First-principles data

| crystal | symmetry | case | functional | remark | result |
|---|---|---|---|---|---|
| zinc-blende GaP | F-43m | P on the Ga site (PGa), charge -1, spin 1/2, about C3v symmetry, nucleus: P with 3 Ga at 2.32 Å, 3.2 Å from the atom with the most spin | DD-PBE0 on HSE06 geometries | the isotropic part lacks core polarization | isotropic ³¹P hyperfine coupling a 29.2 MHz; axial ³¹P hyperfine coupling b (A∥ = a + 2b) 5.24 MHz |
| α-cristobalite SiO2(101) with 4.9 single silanols per nm² | - | Cl atom (in ClHO2V; bonded to V) of the adsorbed product of the step O-VOCl2* + H2O → O-VOCl(OH)* + HCl (earlier: VOCl3 binds at O-H and loses Cl as HCl), coverage 0.61 per nm² | PBEsol ΔSCF on r²SCAN+rVV10 geometries | not checked against measurements; the product may have lower forms | core-level Cl 2p3/2 binding-energy shift (relative to Cl bonded to V in gaseous VOCl3) -1.16 eV |
| Ga7AlAs8 | F-43m | interstitial Ta, an ordered alloy | hybrid DFT (HSE06) | a lower state may be missing; spin-orbit coupling matters here, and is left out; less sure for a partly filled d or f shell; this method missed its lab check | transition level above valence band (+2/+1) 0.85 eV; transition level below conduction band (+2/+1) 0.63 eV; transition level above valence band (+1/0) 1.29 eV; transition level below conduction band (+1/0) 0.19 eV |
| HfO2 | Pca2_1 | Ta substituting for Hf (TaHf), charge 0, spin 1/2, about C1 symmetry, nucleus: O with 3 Hf at 2.03 to 2.14 Å, 3.47 Å from the atom with the most spin | PBEsol on HSE06 geometries | the electron may be partly the host's own | isotropic ¹⁷O hyperfine coupling a -8.04 MHz; axial ¹⁷O hyperfine coupling b (A∥ = a + 2b) -0.96 MHz; quadrupole coupling eQVzz/h of ¹⁷O 1.54 MHz; net spin on the atom (in its Voronoi cell) 0.013 electrons |
| reaction Zr(CH3)2Cp2* → Zr(cyclo[CCHCHCHCH])(CH3)2(Cp)* + H* on Al-terminated D023-ZrAl3(110) | - | - | harmonic transition-state theory on RPBE//rev-vdW-DF2 | the reactant is unbound in this method, so this means little | log10 of the forward rate constant in s⁻¹ (200 °C) 2.2; log10 of the forward rate constant in s⁻¹ (300 °C) 4.0; log10 of the forward rate constant in s⁻¹ (400 °C) 5.3 |
| reaction AlH3(N(CH3)3)* → AlH3* + N(CH3)3* on Al/Sc-terminated Al3Sc(111) precovered with 6.9 Cl per nm² | - | periodic surface cell of 1.16 square nanometres | r²SCAN+rVV10//rev-vdW-DF2 | the same calculation in rev-vdW-DF2 missed its lab check on clean surfaces' barriers; only an estimate, as no saddle converged | energy of the transition state relative to the gas-phase reactant -0.59 eV; energy of the transition state less that on the clean surface, both relative to the gas 0.28 eV |
| H elimination from adsorbed Rh(hfac)(CO)2, Rh(hfac)(CO)2* → Rh(CF3C(O)CC(CF3)O)(CO)2* + H*, on Rh(111) at an Al precoverage of 11.4 nm⁻² | - | 1.57 nm² cell, hfac: hexafluoroacetylacetonate | RPBE//rev-vdW-DF2 | the layer has a lower arrangement that the search missed; the surface itself rearranges; the layer rearranges into a higher form than its reference, and a lower one may exist; the search may have missed a lower arrangement of the layer | energy of the transition state relative to the gas-phase reactant -0.82 eV |
| a Ge vacancy near the interface of GeO2 on Ge(001) | - | 2.1 Å into the Ge from interface 1, at a site bonded to 4 Ge | hybrid DFT (HSE06) | one site in one model; this method missed its lab check | isotropic Ge-73 hyperfine coupling of the atom with the most spin (charge state -3) -325.8 MHz |
| otherwise H-saturated Si(111) surface | - | band of the Si-Cl stretch of Cl bonded to Si (2 modes per cell) at the reacting site after the step SiH2Cl2(g) → SiH2Cl* + Cl* (at two neighbouring top atoms (bare Si and bare Si)), slab model with a cell area of 1.2 nm² | r²SCAN+rVV10 | not checked against measurements; the product may have lower forms | infrared intensity (per cell, field normal to the surface) 29 km/mol |
| amorphous InGaZnO4 with 6.9 OH per nm² | - | band of the O-H stretch of OH bonded to Ga and In (mixed with the O-H stretch of OH bonded to two Zn; one mode per cell) at the reacting site after the step O-H* + O-SiH3* → (O)2SiH2* + H2 (earlier: SiH3(NiPr2) binds at O-H and loses NiPr2 as HNiPr2), 1.2 nm² cell | r²SCAN+rVV10 | one small patch, and a learned potential made the glass; the product may have lower forms | mean length of the stretching bonds 0.965 Å; Cartesian force constant between the bond's two atoms (along the bond) 48.8 eV/Å²; share of the named motion in the band 80 % |
| bulk Al2O3 crystal | R-3c | etch reaction 1/2 Al2O3(s) + 3 iPrOH(g) → Al(OiPr)3(g) + 1.5 H2O(g) | HSE06-D3(BJ)//r²SCAN+rVV10 | only r2SCAN+rVV10 has a lab check's verdict | overall reaction energy per atom removed 2.50 eV |
| bare (010)-oriented β-Ga2O3 surface | - | Si atom (in C3H9Si; bonded to 3 C, and to O of the surface) of reacted SiHMe3 (split into C3H9Si (on O) and H (on Ga)), adsorbed at an areal density of 0.73/nm² | HSE06 ΔSCF on r²SCAN+rVV10 geometries | its lab check passed, but had no case like this; the surface is metastable, as it has a lower form; other products may be lower | core-level Si 2p3/2 binding energy (from the vacuum level of the adsorbate-free surface, calibrated to one measured line) 106.58 eV |
| excess La atom in non-crystalline Ir45Ta55 | - | initially placed in the largest voids and relaxed, averaged over sites | DFT (r2SCAN) | a learned potential made the glass | Bader charge of La (at rest) 1.08 e; Bader volume of La (at rest) 18.5 Å³; magnetic moment of La (at rest) 0 μB; distance from La to its nearest atom (at rest) 2.77 Å |
| Si30B8O72 glass (a borosilicate with cation ratio B:Si = 4:15) | - | reaction Si-O + H2 → Si-H + H-O of one molecule with one Si-O bond, at one 1.63 Å bond picked for a low transition state and for a low product, with the attacked Si bonded to 4 O, and the leaving O to 1 B and 1 Si at an angle of 137° to the bond, with the molecule beside it, before it reacts | r²SCAN+rVV10 | the glass is a bond-switching model | distance from the attacked Si to the leaving O 1.63 Å; distance from the attacked Si to the molecule's attacking H 3.02 Å; distance from the molecule's attacking H to the transferred H 0.74 Å; distance from the leaving O to the transferred H 2.52 Å |
| parallel bilayer of CdI2-type ZnCl2 on GaS in AbbA CaB stacking | - | stacking listed bottom to top, anions in uppercase, layers strained to a common in-plane lattice constant | optB86b-vdW | not checked against measurements | valence band maximum relative to the vacuum above -6.327 eV; conduction band minimum relative to the vacuum above -3.819 eV |
| a-InGaO (In:Ga = 3:1) | - | In atom (bonded to 6 O; 2.54 Å from the defect) at interstitial H (charge +1; as a hydroxyl; nearest metals In at 2.5 Å, In at 2.7 Å, In at 2.9 Å, In at 3.0 Å and In at 3.1 Å) | HSE06 on r²SCAN geometries | such values missed their lab check, which had only other elements; a learned potential made the glass | quadrupole coupling C_Q of ¹¹⁵In -143 MHz |
| RuF₅* dissociation to RuF₄* + F* on F/Ru(0001) with an initial coverage of 11.8 F atoms/nm² | - | slab cell with a surface area of 1.02 nm² | rev-vdW-DF2 | this method missed its lab check on clean surfaces' barriers; an adsorbed state may be short-lived; the barrier may be too high, as the path starts above the reactants' lowest state | activation barrier from the adsorbed reactant 0.98 eV |
| wurtzite AlN | P6_3mc | Ge substituting for Al complexed with Be substituting for Al (GeAl–BeAl), ground-state structure at each charge state q | hybrid DFT (HSE06) | not checked against measurements | change in formation energy at a hydrostatic volume change of -1.5% (charge +1, Fermi level at the valence band top) -30 meV; change in formation energy at a hydrostatic volume change of +1.5% (charge +1, Fermi level at the valence band top) 25 meV; change in formation energy at -2% biaxial strain in the (001) plane (charge +1, Fermi level at the valence band top) -320 meV; change in formation energy at +2% biaxial strain in the (001) plane (charge +1, Fermi level at the valence band top) 316 meV; change in formation energy at -1% strain under uniaxial stress along [100] in the most favourable orientation (charge +1, Fermi level at the valence band top) -64 meV; change in formation energy at +1% strain under uniaxial stress along [100] in the most favourable orientation (charge +1, Fermi level at the valence band top) 56 meV |
| solid Bi(C10H21O)3 (C10H21O has SMILES CC(C)C([O-])(C(C)C)C(C)C) | - | 4 formula units per primitive cell of the P21/c molecular crystal | rev-vdW-DF2 | - | density 1.455 g/cm³; lattice constant along the unique axis 11.217 Å |
| amorphous oxide with a metal composition of In:Ga:Zn = 2:3:1 | - | In atom (neighbours O at 2.11, 2.12, 2.12, 2.14, 2.25 and 2.29 Å; nearest metal Zn at 2.79 Å), pristine structure from quench run 3 | r²SCAN ΔSCF | not checked against measurements; a learned potential made the glass | core-level In 3d binding-energy shift (relative to its element's mean in the defect-free film) -0.14 eV |
| tetragonal (P42/nmc) Hf0.5Zr0.5O2 with uncompensated vacancies on 3.12% of the O sites | - | clamped to the polar phase's (001) plane at -2% biaxial strain, in its own lowest orientation, one quasi-random Hf16Zr16O62 cell | DFT (r2SCAN) | the same calculation in r2SCAN+rVV10 missed its lab check | energy relative to the polar Pca21 film 35.7 meV per formula unit |
| amorphous oxide with a metal composition of In:Ga:Zn = 3:1:1 | - | O atom (neighbours Zn at 2.02 Å (which has 5 O), In at 2.18 Å (6 O), In at 2.25 Å (6 O), In at 2.25 Å (6 O)), pristine structure from quench run 7 | DFT (r2SCAN) | not checked against measurements; a learned potential made the glass | initial-state O 1s binding-energy shift (relative to its element's mean in the defect-free film) -0.10 eV |
| gaseous MoO2(Me-amd) | - | name: (N,N'-dimethylacetamidinato)dioxomolybdenum | binary-encounter-Bethe (BEB) theory on G0W0 levels//ωB97X-D3(BJ) | not checked against measurements | peak total electron-impact ionization cross section 23.1 Å²; electron energy at the peak of the ionization cross section 80 eV |
| W(NtBu)2(NMe2)2 adsorbed on Si0.5Ge0.5(100), with OH on each dimer's Si and H on its Ge, on alternate sides of the row | - | coverage 0.41 per nm², intact | HSE06-D3//r²SCAN+rVV10 | not checked against measurements; one random arrangement of the alloy | adsorption energy (negative if bound) -1.05 eV |